| Compound | Space group | Functional | Result |
|---|---|---|---|
| Au8AlGe2 | Immm | DFT-r2SCAN | 400–700 nm absorption cross section per volume of a sphere in water in the small-particle limit 15 μm²/μm³; 700–1350 nm absorption cross section per volume of a sphere in water in the small-particle limit 3.0 μm²/μm³ |
| orthorhombic BiInS$_{3}$ | No. 62 | r2SCAN+rVV10 | m*$_{DOS}$ (electrons) 0.47 m0; effective density of states in the conduction band at room temperature 8.2e+18 per cm³; energy of the next conduction band above the lowest one 0.52 eV; effective hole mass 1.4 m0; m$_{dh}$* 3.7 m0; VB effective density of states at room temperature 1.8e+20 per cm³ |